Calculations on the V_C–P_Si pair in 3C-silicon carbide (3C polytype, charge 0, spin 1/2, about Cs symmetry, nucleus: Si with 3 C at 1.88 to 1.98 Å, 3.03 Å from the atom with the most spin, mean of 2 alike) with HSE06 yield a spin density integrated over the atom's Voronoi cell of 0.079 electrons, a PAW-sphere s spin population of the atom of 0.003 electrons, a local p-channel spin population (PAW-sphere projection) of 0.010 electrons and a d contribution to the site's PAW-sphere spin magnetisation of 0.013 electrons.

Calculations on cubic zirconium nitride [Fm-3m, No. 225] (relaxed (110)[1-10] shear, constant hydrostatic P = 4 GPa, stress and strain measured from the pressurized state) with r²SCAN yield a strain normal to the shear plane at 1.4% shear strain of 0.0 %, a strain normal to the shear plane at 3.5% shear strain of 0.2 %, a strain normal to the shear plane at 7% shear strain of 0.8 % and a strain normal to the shear plane at 10.5% shear strain of 1.8 %.

With LAK on r2SCAN geometries, we obtain for an O atom (bonded to 4 In; to 3 In and 1 Ga without the defect; 1.98 Å from the defect) at an O vacancy holding one H (charge +1; as H on metal; the missing O was bonded to 4 In; nearest metals In at 2.0 Å, In at 2.3 Å, In at 2.4 Å, In at 2.5 Å and In at 3.3 Å) in amorphous oxide of In and Ga in the atomic ratio 2:1 (remark: such values missed their lab check; a learned potential made the glass; includes a lasting rearrangement of the glass) a C_Q (e²qQ/h) of ¹⁷O of 2.94 MHz.

Calculations on a Ga atom (bonded to 4 O; 3.85 Å from the defect) at an O vacancy holding two H (charge 0; as two H on metals; the missing O was bonded to 1 In, 2 Ga and 1 Zn; nearest metals Ga at 2.0 Å, Ga at 2.2 Å, In at 2.3 Å, Zn at 2.8 Å and Ga at 3.4 Å) in In-Ga-Zn oxide (amorphous, 2:3:1 metal atomic ratio) with r²SCAN (remark: not checked against measurements; a learned potential made the glass; with the core hole its sign may differ) yield a Ga 1s XPS binding energy shift (initial-state approximation) referenced to the mean of all Ga sites in the defect-free film of 0.34 eV and a change in the atom's initial-state Ga 1s binding energy on introducing the defect of -0.21 eV.

With ωB97M-V/SMD//B3LYP-D4, we obtain for the second transition state in the aqueous cleavage of the Al-O bond of AlCl2(H2O)-OAl(OH)2(H2O) (a cluster model of Al2O3) by HF (3 further explicit waters, etchant at 1 mol/L, a path on which the metal first binds the new group; at this point: Al-O breaks) a Wiberg bond order between the central Al and the leaving O of 0.09, a central Al atomic charge (IAO) of 1.25 e and a leaving O atom charge (IAO) of -0.90 e.

With r²SCAN, we obtain for an O atom (bonded to 3 Ga; 3.31 Å from the defect) at interstitial H (charge +1; as a hydroxyl; nearest metals Ga at 2.3 Å, Ga at 2.6 Å, Ga at 2.8 Å, Ga at 2.8 Å and Ga at 2.8 Å) in amorphous oxide of In and Ga in the atomic ratio 1:5 (remark: such values missed their lab check; a learned potential made the glass) a C_Q (e²qQ/h) of ¹⁷O of 6.36 MHz and an electric-field-gradient (EFG) asymmetry η of 0.13.

With RPBE on rescaled r2SCAN geometries, we obtain for a freestanding (110) thin film (t = 1.43 nm) of cubic AlSc [Pm-3m, No. 221] (at 300 K, for charge transport in the [1-10] direction in a slab of 6 atomic planes) (remark: not checked against measurements) a Sharvin conductance per width GSh/W at a Fermi-level offset of -0.2 eV of 7.08 G₀/nm, a Sharvin conductance per width GSh/W at a Fermi-level offset of -0.1 eV of 6.64 G₀/nm, a Sharvin conductance per width GSh/W at a Fermi-level offset of +0.1 eV of 7.23 G₀/nm and a Sharvin conductance per width GSh/W at a Fermi-level offset of +0.2 eV of 8.43 G₀/nm.

Calculations on Hf(CH2) bound to the Si-terminated (210) face of HfSi (unit cell with b < c < a) with RPBE//rev-vdW-DF2 (remark: the same calculation in rev-vdW-DF2 missed its lab check) yield a formation energy relative to Hf(s), CH4(g) and H2(g) of 2.02 eV.

Calculations on two-layer CdBr2 with antiparallel alignment and atomic planes ordered AbC AcB from bottom to top (site order: bottom to top, uppercase = anion) with rev-vdW-DF2 (remark: not checked against measurements) yield an E_VBM − E_vac (top side) of -7.314 eV and an EC − E_vac,top of -4.406 eV.

Calculations on an O atom (bonded to 3 Ga; 3.32 Å from the defect) at an O vacancy (charge 0; the missing O was bonded to 3 Ga; nearest metals Ga at 1.5 Å, Ga at 1.7 Å, Ga at 2.4 Å, Ga at 3.1 Å and Ga at 3.4 Å) in amorphous Ga-Zn oxide (Ga:Zn = 5:1) with r²SCAN (remark: not checked against measurements; a learned potential made the glass; with the core hole its sign may differ) yield an O 1s XPS binding energy shift (initial-state approximation) referenced to the mean of all O sites in the defect-free film of 0.33 eV and a change in the atom's initial-state O 1s binding energy on introducing the defect of -0.26 eV.

With ωB97M-V//ωB97X-D3(BJ), we obtain for the electron-induced heterolytic cleavage SbH2(NiPr2) → SbH(NiPr2)⁺ + H⁻ in the gas phase (remark: not checked against measurements) a thermochemical threshold Eth(0 K) of 8.35 eV.

Calculations on rs-BaO (16-f.u. supercell, 4 Ba replaced with Ca) (single stress-free SQS cell, P1) with r2SCAN+rVV10 (remark: not checked against measurements) yield a calculated band gap of 2.51 eV.

With PBEsol, we obtain for the band of the rock of CH2 bonded to N and Ru (mixed with the twist of CH2 bonded to N and Ru; one mode per cell) at the reacting site after the step NMe2* → MeN=CH2* + H* (earlier: NMe2 is adsorbed alone) on bare Ru(0001) (1.0 nm² cell) (remark: not checked against measurements; the product may have lower forms) an IR band intensity per simulation cell (electric field along the surface normal) of 0.0 km/mol.

With HSE06, we obtain for the N_O–N_O pair in HZO [Pc, No. 7] (polar orthorhombic phase, Hf and Zr in alternate (001) planes, charge -1, spin 1/2, on the O site with 2 Hf and 1 Zr at a mean 2.11 Å and the O site with 2 Hf and 2 Zr at a mean 2.19 Å, about C1 symmetry, nucleus: O with 2 Hf at 2.04 to 2.16 Å and 1 Zr at 2.15 Å, 2.68 Å from the atom with the most spin) (remark: this charge is never the stable one) a local p-channel spin population (PAW-sphere projection) of 0.035 electrons.

Calculations on a vacuum-separated Hf0.5Zr0.5O2 (101) slab containing 6 cation planes and constructed from the tetragonal structure (space group P42/nmc) (hkl referred to a 3.6×3.6×5.2 Å cell, Hf/Zr alternating planes, clean surfaces, 2 Ga substituting Hf and 1 O vacancy per 45 Å², dopants in the topmost cation layer) with r2SCAN+rVV10 (remark: not checked against measurements; the doped film is only metastable) yield a dopant-induced mean bond-vector change of cation layer 1 (layers counted from the face near the dopants) of 0.74 Å, a dopant-induced mean bond-vector change of cation layer 2 (layers counted from the face near the dopants) of 0.29 Å, a dopant-induced mean bond-vector change of cation layer 3 (layers counted from the face near the dopants) of 0.11 Å, a dopant-induced mean bond-vector change of cation layer 4 (layers counted from the face near the dopants) of 0.04 Å, a dopant-induced mean bond-vector change of cation layer 5 (layers counted from the face near the dopants) of 0.02 Å and a dopant-induced mean bond-vector change of cation layer 6 (layers counted from the face near the dopants) of 0.01 Å.

With r²SCAN, we obtain for a vacancy of Ti in anatase TiO2 [I41/amd] (net spin 2 μB at charge 0 and 1 μB at charge -1, in a metastable form at charge 0) (remark: one charge is never the lowest (negative U); one vibration describes it poorly; such values missed their lab check) a 1D effective phonon energy ħΩ, charge 0, 0/-1 CCD of 17 meV, a S (q = -1, from the q = 0 geometry) of 67 and a 1D effective phonon energy ħΩ, charge -1, 0/-1 CCD of 24 meV.

Calculations on the Zr_Al–Hf_Al pair in wurtzite aluminum nitride (charge +1, spin 1/2, about C1 symmetry, nucleus: Hf with 4 N at 2.03 to 2.08 Å, part of the defect, 3.05 Å from the atom with the most spin) with PBEsol on HSE06 geometries yield a spin density integrated over the atom's Voronoi cell of 0.243 electrons.

With rev-vdW-DF2, we obtain for the ligand dissociation step AlH(Me-amd)(ad) → AlH(ad) + Me-amd(ad) on cobalt (0001) (Me-amd: N,N'-dimethylacetamidinate) (remark: this method puts whole depositions too far uphill) a ΔE_rxn (species adsorbed separately) of 0.81 eV.

Calculations on hexagonal 2H-MoSe2 (P63/mmc) with Se sites 2.08% occupied by Sb (6.7×10²⁰ dopants/cm³) (bulk layered structure, periodically repeated neutral impurities, r2SCAN+rVV10 lattice of the pure host, spin-orbit coupling not included) with HSE06 on r2SCAN+rVV10 geometries (remark: this method missed its lab check) yield a calculated Eg(charged) − Eg(neutral) for the undoped host with as many holes in jellium of -0.033 eV.

Calculations on H3PO4-mediated Si–N bond scission in the SiCN model cluster SiF3-NHSi(CH3)3 in water (associative attack at 1 molar etchant, with 3 more water molecules included explicitly) with ωB97M-V/SMD//B3LYP-D4 (remark: this method missed its lab check) yield a free energy of the adduct INT4 relative to the isolated reactants at 25 °C of -32.5 kJ mol⁻¹ and a relative free energy of the product complex (PC) at 25 °C, with the sum of the isolated reactants set to zero of -61.6 kJ mol⁻¹.

With r²SCAN, we obtain for nitrogen vacancy near the Al2O3/GaN(0001) interface (depth 0.9 Å in the GaN, N-polar (000-1) face against Al2O3, interface 2) (remark: one site in one model; a lower state of another sort isn't counted; the same calculation in HSE06 missed its lab check) a (+3/+1) charge transition level above the VBM of GaN of 0.21 eV.

With ωB97X-D3(BJ), we obtain for the reactant complex of the gas-phase ligand exchange TiH(N(CH3)2)2Cl + SiH4 → TiH2(N(CH3)2)2 + SiH3Cl (singlet) a r(Si–Cl) for the bond made in the reaction of 3.51 Å and a Mayer bond order for the silicon–chlorine bond established in the course of the reaction of 0.03.

Calculations on N_i point defect near the SiO2-on-Si3N4 interface (on the amorphous SiO2 side of interface 2 at 1.1 Å, 1 N + 1 Si neighbours in the +1 state and 3 Si in the -3 state) with HSE06 (remark: one site in one model; includes a wider rearrangement of the stack; the defect moves or rebonds away from this site; not converged with the cell's size; an unsure charge correction; this method missed its lab check; includes rebonding) yield a 1D configuration coordinate offset ΔQ, charge states -1/-3 of 16.7 amu^½ Å.

With HSE06 ΔSCF on r2SCAN geometries, we obtain for a Ga atom (with a share of the trapped electrons; neighbours O at 1.88, 1.89 and 2.01 Å; nearest metal Zn at 2.39 Å; 3.34 Å from the defect) at interstitial H (charge -1; as a hydroxyl; nearest metals Ga at 2.5 Å, Zn at 2.6 Å, Ga at 2.7 Å, Zn at 2.7 Å and Zn at 2.9 Å) in amorphous oxide of Ga and Zn in the atomic ratio 2:1 (remark: not checked against measurements; a learned potential made the glass; metals trap two of the electrons; includes a lasting rearrangement of the glass; without the cell's charged background, about 0.2 eV higher per unit of positive charge) a Ga 2p binding energy relative to the average for gallium in the defect-free film of -0.92 eV.